Calculated properties

When the reaction [C2H5O]* + Hf(NMe2)4 → NMe2* + [C2H5O]Hf(NMe2)3 (Hf(NMe2)4 = tetrakis(dimethylamido)hafnium) at a full inhibitor layer of ethanol (bound by EtOH → C2H5O* + H*; 5.1 per nm²) on bare TiSi2(001) in the C54 phase (cell footprint 1.57 nm²) is calculated with rev-vdW-DF2//r²SCAN+rVV10 (remark: not checked against measurements; a surface atom is drawn up, over an unknown barrier; the slab has a lower form), the ΔE, separated reactants → separated products is 0.11 eV. We ran transition-state theory on r²SCAN+rVV10 on the reaction HfI4 → HfI3* + I* at a full inhibitor layer of 3-hexyne (bound by hexyne → C6H9* + ½ H2; 3.2 per nm²), less one molecule per cell, on bare Ru(0001) (1.57 nm² cell, gas at 10 Pa) (remark: not checked against measurements; from a constrained structure, not a true saddle; other bonds change too; the inhibitors move aside, over an unknown barrier; the rate leaves out the wait in a deeper state, so may be far too fast; the top may be a constrained point on the way into the layer; with estimated vibrations) and found that its log10 of the site-normalised net rate (s⁻¹) at 150 °C, parallel reactions not considered is 0.4, its log10 of the site-normalised net rate (s⁻¹) at 250 °C, parallel reactions not considered is 0.0 and its log10 of the site-normalised net rate (s⁻¹) at 350 °C, parallel reactions not considered is -0.2. We ran rev-vdW-DF2//r²SCAN+rVV10 on the reaction C6H18NSi2* → CH3* + C5H15NSi2* at a full inhibitor layer of hexamethyldisilazane (bound by SiMe3(NHSiMe3) → Si2C6H18N* + ½ H2; 1.7 per nm²) on TiN (100), bare (cell footprint 1.78 nm²) (remark: r2SCAN+rVV10 missed its lab check on layers' densities and losses; the products may lie far above their lowest places) and found that its ΔE_rxn to the adsorbed products is 0.90 eV. When the reaction Mo(NMe2)4 → Mo(NMe2)3* + NMe2* (Mo(NMe2)4 = tetrakis(dimethylamido)molybdenum) at a full inhibitor layer of butanethiol (bound by BuSH → C4H9S* + ½ H2; 6.1 per nm²), less one molecule per cell, on clean W(110) (10 Pa gas pressure, 1.48 nm² cell) is calculated with transition-state theory on rev-vdW-DF2//r²SCAN+rVV10 (remark: not checked against measurements; from a constrained structure, not a true saddle; its electronic state is in doubt; the reference layer relaxed to a lower form; with estimated vibrations), the log10 of the forward rate constant from the adsorbed state (s⁻¹) at 250 °C is -61.1.